DFT results

atomic I adsorbed on Si-terminated C54-TiSi2(111) was studied in detailed balance with unit sticking on r²SCAN+rVV10//rev-vdW-DF2 (remark: the same calculation in rev-vdW-DF2 missed its lab check on binding energies), where its log10 of the desorption rate constant in s⁻¹ (200 °C) equals -11.9, its log10 of the desorption rate constant in s⁻¹ (300 °C) equals -7.4 and its log10 of the desorption rate constant in s⁻¹ (400 °C) equals -4.3. CH$_{3}$F adsorbed on the Ir(211) surface was studied in detailed balance with unit sticking on rev-vdW-DF2 (remark: this method missed its lab check on binding energies), where its log10 of the desorption rate constant in s⁻¹ (200 °C) equals 11.5, its log10 of the desorption rate constant in s⁻¹ (300 °C) equals 11.9 and its log10 of the desorption rate constant in s⁻¹ (400 °C) equals 12.2. Within detailed balance with unit sticking on optB88-vdW//rev-vdW-DF2, HCN(ads) on HfN(100) with Hf/N termination (remark: the same calculation in rev-vdW-DF2 missed its lab check on binding energies; the program warned about an electronic state) is found to have a log10 of the desorption rate constant in s⁻¹ (200 °C) of -3.5, a log10 of the desorption rate constant in s⁻¹ (300 °C) of 0.0 and a log10 of the desorption rate constant in s⁻¹ (400 °C) of 2.5. Within detailed balance with unit sticking on r²SCAN+rVV10//rev-vdW-DF2, Cu(hfac)2 adsorbed on Al-terminated θ-CuAl2(001) (hfac: hexafluoroacetylacetonate) (remark: the same calculation in rev-vdW-DF2 missed its lab check on binding energies) is found to have a log10 of the desorption rate constant in s⁻¹ (200 °C) of -49.5, a log10 of the desorption rate constant in s⁻¹ (300 °C) of -37.4 and a log10 of the desorption rate constant in s⁻¹ (400 °C) of -28.9. Within detailed balance with unit sticking on optB88-vdW//rev-vdW-DF2, the AlCl₃ adsorbate on Mo(110) (remark: the same calculation in rev-vdW-DF2 missed its lab check on binding energies; some starts fell apart, so it may be short-lived) is found to have a log10 of the desorption rate constant in s⁻¹ (200 °C) of -8.9, a log10 of the desorption rate constant in s⁻¹ (300 °C) of -4.6 and a log10 of the desorption rate constant in s⁻¹ (400 °C) of -1.6. AlH$_{2}$I(ads) on IrAl(110) with Al/Ir termination was studied in detailed balance with unit sticking on optB88-vdW//rev-vdW-DF2 (remark: the same calculation in rev-vdW-DF2 missed its lab check on binding energies; a bond is so stretched that an adsorbate may be little more than its pieces), where its log10 of the desorption rate constant in s⁻¹ (200 °C) equals -19.3, its log10 of the desorption rate constant in s⁻¹ (300 °C) equals -13.0 and its log10 of the desorption rate constant in s⁻¹ (400 °C) equals -8.7. Within detailed balance with unit sticking on r²SCAN+rVV10//rev-vdW-DF2, Ru(dmpd)2 adsorbed on Ru(10-15) (dmpd: 2,4-dimethylpentadienyl) (remark: the same calculation in rev-vdW-DF2 missed its lab check on binding energies; some starts fell apart, so it may be short-lived) is found to have a log10 of the desorption rate constant in s⁻¹ (200 °C) of -40.4, a log10 of the desorption rate constant in s⁻¹ (300 °C) of -30.2 and a log10 of the desorption rate constant in s⁻¹ (400 °C) of -23.1. Within detailed balance with unit sticking on rev-vdW-DF2, adsorbed PH$_{3}$ on Si-terminated tetragonal MoSi$_{2}$(112) (remark: this method missed its lab check on binding energies) is found to have a log10 of the desorption rate constant in s⁻¹ (200 °C) of 9.6, a log10 of the desorption rate constant in s⁻¹ (300 °C) of 10.5 and a log10 of the desorption rate constant in s⁻¹ (400 °C) of 11.1. Co(iPr-amd)2 adsorbed on Co/Si-terminated CoSi2(110) (iPr-amd: N,N'-diisopropylacetamidinate) was studied in detailed balance with unit sticking on optB88-vdW//rev-vdW-DF2 (remark: the same calculation in rev-vdW-DF2 missed its lab check on binding energies), where its log10 of the desorption rate constant in s⁻¹ (200 °C) equals -7.4, its log10 of the desorption rate constant in s⁻¹ (300 °C) equals -2.1 and its log10 of the desorption rate constant in s⁻¹ (400 °C) equals 1.5. Al(CH2CHCH2)(CH3)2 adsorbed on Al/Co-terminated CoAl(110) was studied in detailed balance with unit sticking on optB88-vdW//rev-vdW-DF2 (remark: the same calculation in rev-vdW-DF2 missed its lab check on binding energies; a bond is so stretched that an adsorbate may be little more than its pieces; some starts fell apart, so it may be short-lived), where its log10 of the desorption rate constant in s⁻¹ (200 °C) equals -8.7, its log10 of the desorption rate constant in s⁻¹ (300 °C) equals -4.0 and its log10 of the desorption rate constant in s⁻¹ (400 °C) equals -0.7. HCN on Si-terminated HfSi(210) (b < c < a setting) was studied in detailed balance with unit sticking on RPBE//rev-vdW-DF2 (remark: the same calculation in rev-vdW-DF2 missed its lab check on binding energies), where its log10 of the desorption rate constant in s⁻¹ (200 °C) equals 7.3, its log10 of the desorption rate constant in s⁻¹ (300 °C) equals 9.0 and its log10 of the desorption rate constant in s⁻¹ (400 °C) equals 10.2. Within detailed balance with unit sticking on rev-vdW-DF2, SiBrI$_{3}$(ads) on Mo$_{3}$Si(110) with Si termination (remark: this method missed its lab check on binding energies) is found to have a log10 of the desorption rate constant in s⁻¹ (200 °C) of -8.2, a log10 of the desorption rate constant in s⁻¹ (300 °C) of -3.8 and a log10 of the desorption rate constant in s⁻¹ (400 °C) of -0.7.